## tetragonal MgTaCo$_2$ in P4/mmm, no. 123
DFT-r2SCAN results
total magnetic moment per atom: 0.3 μB/atom